First-principles data

r2SCAN run on Pd at the Σ11 (113)[1-10] symmetric tilt grain boundary in fcc Cu, one solute atom per 0.85 nm² (remark: this method missed its lab check) finished: energy change on moving the solute from a substitutional site in bulk Cu to the most stable segregation site = -0.13 eV
PBEsol run on Au at the coincidence interface of Cu(111) with N-terminated TiN(111), one solute atom per 0.66 nm², matched at 4:3 surface cells, rotated by 30°, TiN strained by -2.4% and -2.4% (remark: not checked against measurements; an idealized interface, with no sites tried inside the TiN) finished: energy change on moving the solute from a substitutional site in bulk Cu to the most stable segregation site = -0.03 eV
r2SCAN run on Ag at the coincidence interface of Cu(111) with Ru(0001), substituting on the most compressed Cu site, one solute atom per 0.72 nm², matched at 13:12 surface cells, rotated by 16.1°, Ru strained by -2.7% and -2.7% (remark: not checked against measurements; an idealized interface, with no sites tried inside the Ru) finished: E_seg relative to a substitutional site in bulk Cu (negative if bound) = 0.05 eV
RPBE run on interfacial Au in the Cu(111)/Si3N4(0001) coincidence interface (beta polymorph of Si3N4), 0.50 nm² of interface per solute atom, surface cell ratio 9:1, relative rotation 0°, residual Si3N4 strain -0.3% / -0.3% (remark: not checked against measurements; an idealized interface, with no sites tried inside the Si3N4) finished: energy change on moving the solute from a substitutional site in bulk Cu to the most stable segregation site = -0.23 eV
r2SCAN run on Mn at the Cu(111)/N-terminated wurtzite AlN(000-1) coincidence interface, solute on the most compressed Cu site, one per 0.72 nm², 13:9 cell match, 13.9° rotation, AlN strain -2.2% and -2.2% (remark: not checked against measurements; an idealized interface, with no sites tried inside the AlN) finished: E_seg relative to a substitutional site in bulk Cu (negative if bound) = -0.13 eV
RPBE run on Ag segregant at the Ta-terminated Cu(111)/WC-type TaN(0001) coincidence interface, 0.66 nm² of interface per solute atom, surface cell ratio 4:3, relative rotation 30°, residual TaN strain -0.6% / -0.6% (remark: not checked against measurements; an idealized interface, with no sites tried inside the TaN) finished: energy change on moving the solute from a substitutional site in bulk Cu to the most stable segregation site = -0.09 eV